Calculated properties

amorphous In-Zn oxide (In:Zn = 2:1), Zn atom (bonded to 5 O at 2.03 to 2.25 Å) (the higher in coupling of 2 such), defect-free, quenched sample 5 by LAK on r²SCAN geometries (remark: such values missed their lab check; a learned potential made the glass) -> zinc-67 quadrupolar coupling C_Q 20.7 MHz
GaN in P63mc, Ti on Ga's site at the perfect basal screw dislocation, Burgers vector 1/3⟨11-20⟩, line along ⟨11-20⟩, core structure: shuffle set, in the middle of a six-membered ring, one defect per 12.7 Å of line by r2SCAN meta-GGA -> distance between titanium and its closest atom in the bulk, charge +1 1.93 Å, Lowdin charge of Ti, bulk defect in charge state +1 1.34 e
interstitial H in amorphous In-Si oxide (In:Si = 5:1), mean over sites, Fermi level at the conduction band minimum, against ½H2 by r2SCAN meta-GGA (remark: a learned potential made the glass; not checked against measurements; some of its traps are shallow in r2SCAN, and may ionise in a larger cell) -> E_form, charge state -1 0.66 eV
cyclo[CH2CH2CH2CH2CH2CH2CHCH]/θ-CuAl2(101), Al/Cu termination by optB88-vdW//rev-vdW-DF2 (remark: the same calculation in rev-vdW-DF2 missed its lab check on binding energies) -> harmonic Gibbs free energy of adsorption at 10 Pa and 200 °C 0.51 eV, harmonic Gibbs free energy of adsorption at 10 Pa and 300 °C 0.77 eV, harmonic Gibbs free energy of adsorption at 10 Pa and 400 °C 1.02 eV
amorphous multicomponent oxide with In, Ga and Zn cations in a mole ratio of 1:1:4, O atom (neighbours Ga at 1.86 Å (which has 4 O), Zn at 1.93 Å (4 O), In at 2.13 Å (3 O); 2.64 Å from the defect) at an O vacancy (charge 0; the missing O was bonded to 1 In and 2 Zn; nearest metals Zn at 1.6 Å, Zn at 1.7 Å, In at 1.8 Å, Zn at 2.8 Å and In at 3.0 Å) by LAK ΔSCF on r²SCAN geometries (remark: not checked against measurements; a learned potential made the glass) -> O 1s binding energy relative to the average for oxygen in the defect-free film -0.41 eV
gaseous CoCl, name: cobalt monochloride by binary-encounter-Bethe (BEB) theory on G0W0 levels//ωB97X-D3(BJ) (remark: not checked against measurements) -> total electron ionization cross section at 10 eV 0.130 Å², total electron ionization cross section at 12 eV 0.616 Å², total electron ionization cross section at 15 eV 1.67 Å², total electron ionization cross section at 20 eV 3.13 Å², total electron ionization cross section at 30 eV 5.09 Å², total electron ionization cross section at 50 eV 6.88 Å²
single In atom inserted into an amorphous SiCN:H network with 21 at.% H, E_F halfway between the valence and conduction band edges by DD-PBE0 on r²SCAN geometries (remark: not checked against measurements; the glass is a bond-switching model; the cell was lower at charge 0, which isn't counted; the guest binds to a flaw of the glass in some cells) -> most stable charge state 1 e
product complex of the gas-phase abstraction Sb(N(CH3)2)3 + O → Sb(CH3NCH2)(N(CH3)2)2 + OH, triplet state by ωB97X-D3(BJ) -> r(C–H) of the scissile bond 2.49 Å, MBO(C–H) for the bond broken during the reaction 0.06, O-H bond distance (bond that forms during the reaction) 0.97 Å, bond order (Mayer) of the O–H bond formed on going from reactants to products 0.93
(Al, Nb) co-doped Ruddlesden-Popper Sr5Ti4O13 (1 Al and 1 Nb on Ti sites per 2 formula units), lowest-energy arrangement found, stress-free, space group C2, axes of the ideal Ruddlesden-Popper cell with a ≤ b by PBEsol on r²SCAN+rVV10 geometries (remark: not checked against measurements) -> average a-axis dynamical effective charge of strontium 2.49 e, site-averaged b-axis Born effective charge of strontium 2.49 e, mean cc component of the Born effective charge tensor of Sr 2.64 e, average a-axis dynamical effective charge of titanium 7.12 e, site-averaged b-axis Born effective charge of titanium 7.12 e, mean cc component of the Born effective charge tensor of Ti 5.84 e
reaction CoCp(CO)2* → Co(CO)2* + (Cp)* on Co(0001) by rev-vdW-DF2 (remark: this method missed its lab check; the path may rise further; only an estimate, as no saddle converged) -> activation energy from the adsorbed reactant 1.23 eV, saddle-point energy with respect to the gaseous reactant -1.35 eV
ZrO2 (polar orthorhombic, No. 29) doped with Ca and W on 3.12% and 3.12% of the cation sites respectively, zero external stress, one Zr30CaWO64 SQS supercell, one domain, index 1 for the long axis and 3 for the polar axis, pointing along P relative to fluorite by r²SCAN+rVV10 (remark: not checked against measurements) -> piezoelectric coefficient e33 -1.76 C m⁻², piezoelectric coefficient e31 -2.07 C m⁻², piezoelectric coefficient e32 -1.96 C m⁻², piezoelectric coefficient e15 -0.29 C m⁻², piezoelectric coefficient e24 0.74 C m⁻²
solid Y(C5H4SiMe3)3 (C5H4SiMe3 has SMILES C[Si](C)(C)c1cc[cH-]c1), crystal type: molecular, space group: Pbca, formula units per cell: 8 by r²SCAN-D4//rev-vdW-DF2 (remark: the same calculation in rev-vdW-DF2 missed its lab check on differences between like compounds) -> static sublimation energy without vibrational contributions 132.7 kJ/mol, approximate solid-to-gas enthalpy change at 298 K (static energy change − 2RT) 127.7 kJ/mol, D4 dispersion correction to the static sublimation energy 96.6 kJ/mol